DFT results

At the EAM (force field) level, TiMoAl in No. 156 (remark: without LO-TO splitting) shows a maximum zone-center phonon frequency (no LO-TO splitting) of 236 cm⁻¹.

At the GGA-PBEsol level, NbWCo4 in No. 216 shows a V/N of 11.9 Å^3/atom.

According to PBE+D3(BJ), BiTaS2Se2 in No. 8 (uniaxial strain ε = +3% along [010]) has a distance from sulfur to the furthest atom in its first coordination sphere of 2.788 angstrom and an average transverse strain of -0.730 %.

According to GGA-PBE, BaPd2As2 in No. 123 has a formation energy of -0.77 eV/atom.

According to GGA-PBE, Mg2PCl in No. 160 (+2.4% (0001) biaxial strain) has a strain energy Es of 8.252 meV per atom and a mean in-plane stress σ∥ (positive = tensile) of 2.063 GPa.

According to PET-OMat-S (machine-learned potential), K4ZnCSe in No. 160 has a modulus of rigidity (Hill average) of 8.57 GPa, a Young's modulus E in the Hill approximation of 21.74 GPa, a single-crystal elastic constant C11 of 26.39 GPa, a single-crystal elastic constant C12 of 11.21 GPa, a single-crystal elastic constant C13 of 7.03 GPa and a single-crystal elastic constant C33 of 38.00 GPa.

At the GGA-PBEsol level, TiCo6Ge6 in No. 191 (-4.5% (0001) biaxial strain) shows a strain perpendicular to the (0001) plane of 2.680 %.

At the PBE+D3 level, ordered In0.75Ga0.25Sb in No. 8 ((001) in-plane biaxial strain of -1.5%, no out-of-plane cell relaxation) shows a calculated electronic band gap of 0.00 eV.

At the PET-OMAD-S (machine-learned potential) level, ordered Ba0.5Sr0.5TiO3 in No. 123 (uniaxial strain ε = +0.75% along [001]) shows a V/N of 12.2 Å^3/atom.

At the GGA-PBE level, ordered Zr1.5Ti0.5O3Se in No. 6 (at 12 GPa) (remark: doubtful) shows an electron effective mass of 2.61 m₀.

According to AM05, PbSi6C4Ge3 in No. 160 has a DOS within ~0.4 eV of EF of 0.246 states/eV per atom.

At the PET-MAD-S 1.6 (machine-learned potential) level, alpha-Si3N4 in No. 159 (uniaxial strain ε = +2.4% along [11-20]) shows a strain energy Es of 6.371 meV per atom and a uniaxial stress (+ tensile, − compressive) of 8.164 GPa.

At the MACE-MPA-0 (machine-learned potential) level, NaCrO2 in No. 12 (-1.5% (001) biaxial strain) (remark: doubtful) shows a strain energy Es of 4.908 meV per atom and a mean in-plane stress σ∥ (positive = tensile) of -4.964 GPa.

At the GGA-PBE level, Li2PtIn in F-43m shows a crystal density of 8.269 g/cm3, a mean nearest-neighbour distance of 2.764 angstrom, a lattice constant a of 6.383 angstrom and an avg. NN distance at the In site (8 neighbors) of 2.764 angstrom.

At the PBEsol+U level, MgCo7O8 in No. 156 (remark: not the ground state) shows a magnetization M of 1.31 Bohr magnetons per atom.

According to GGA-PBEsol, MgZn2S2Se in No. 156 has a minimum optical phonon frequency ω_min at the Γ point (imaginary modes negative) of 56.04 cm⁻¹, a one-third of the trace of the high-frequency dielectric tensor of 5.731 and a zero-frequency electronic refractive index (directional average) of 2.394.